Simulation summary

compound, symmetry, observed, method, result
wurtzite InP, "P6_3mc, No. 186", "InP (F-43m): cohesive energy 155.7 kcal/mol (298 K); InP (cubic, F-43m): density 4.79 g/cm³", r²SCAN+rVV10, density ρ 4.75 g/cm^3; energy above the lowest-energy combination of other phases -247 meV per atom; atomization energy per atom 3.44 eV atom⁻¹
BeGeN2, "Pna2_1, No. 33", -, r2SCAN, density ρ 4.96 g/cm^3; energy above the lowest-energy combination of other phases -161 meV per atom; atomization energy per atom 5.08 eV atom⁻¹
Ca2YS3, "P-3m1, No. 164", -, r²SCAN+rVV10, density ρ 3.34 g/cm^3; energy above the lowest-energy combination of other phases 11 meV per atom; atomization energy per atom 5.42 eV atom⁻¹; DOS(EF) 0.21 per eV per atom
Be2GeO4, "Pc, No. 7", Be2GeO4 (R-3): density 3.868 g/cm³, r2SCAN, density ρ 3.95 g/cm^3; energy above the lowest-energy combination of other phases 60 meV per atom; atomization energy per atom 5.70 eV atom⁻¹
HoCoSn, "Pnma, No. 62", -, r2SCAN, density ρ 9.20 g/cm^3; energy above the lowest-energy combination of other phases 39 meV per atom; DOS(EF) 0.52 per eV per atom
CaBeI4, "Pnma, No. 62", -, r²SCAN+rVV10, density ρ 4.16 g/cm^3; atomization energy per atom 3.16 eV atom⁻¹
Ba3CeRuO6, R-3c, -, r2SCAN, density ρ 6.91 g/cm^3; energy above the lowest-energy combination of other phases 65 meV per atom; atomization energy per atom 5.77 eV atom⁻¹
TlNbI3Br2Cl, "P1, No. 1", -, r²SCAN+rVV10, density ρ 4.94 g/cm^3; energy above the lowest-energy combination of other phases 33 meV per atom; atomization energy per atom 3.07 eV atom⁻¹
Ca7ScAs2, "R-3m, No. 166", -, r2SCAN, density ρ 2.15 g/cm^3; energy above the lowest-energy combination of other phases 104 meV per atom; atomization energy per atom 3.04 eV atom⁻¹; DOS(EF) 0.35 per eV per atom
InV3O8, "P1, No. 1", -, r²SCAN+U, density ρ 4.41 g/cm^3; energy above the lowest-energy combination of other phases 88 meV per atom
MgZn2P2, "P-3m1, No. 164", -, r²SCAN+rVV10, density ρ 4.21 g/cm^3; energy above the lowest-energy combination of other phases -36 meV per atom; atomization energy per atom 2.94 eV atom⁻¹
AlOF, Cmcm, -, r2SCAN, density ρ 3.31 g/cm^3; energy above the lowest-energy combination of other phases 91 meV per atom; atomization energy per atom 5.90 eV atom⁻¹
KAgGaAlO4, "P2_1, No. 4", -, r²SCAN+rVV10, density ρ 4.64 g/cm^3; energy above the lowest-energy combination of other phases 79 meV per atom; atomization energy per atom 4.86 eV atom⁻¹
Bi3Se4, "R-3m, No. 166", -, r²SCAN+D4, density ρ 7.62 g/cm^3; energy above the lowest-energy combination of other phases 78 meV per atom; DOS(EF) 0.38 per eV per atom
Hf3Be2Ge2, "Immm, No. 71", -, r2SCAN, density ρ 10.54 g/cm^3; energy above the lowest-energy combination of other phases -46 meV per atom; atomization energy per atom 5.57 eV atom⁻¹; DOS(EF) 0.28 per eV per atom
LuSc5Au6Sb8, "P1, No. 1", -, r²SCAN+rVV10, density ρ 9.54 g/cm^3; energy above the lowest-energy combination of other phases 36 meV per atom; atomization energy per atom 4.25 eV atom⁻¹